First-principles data

We ran r²SCAN on tetragonal Nb$_{4}$VTe$_{4}$ (I4/m, no. 87) and found that its ρ$_{calc}$ is 7.43 g/cm3, its energy relative to the most stable decomposition products is 47 meV atom⁻¹, its cohesive energy E$_{c}$ is 4.84 eV per atom and its electronic DOS g(E$_{F}$) is 0.39 per eV per atom.
We ran r²SCAN on Hf6RuSn2 (P-62m) and found that its ρ$_{calc}$ is 12.40 g/cm3, its energy relative to the most stable decomposition products is 21 meV atom⁻¹, its cohesive energy E$_{c}$ is 6.14 eV per atom and its electronic DOS g(E$_{F}$) is 0.80 per eV per atom.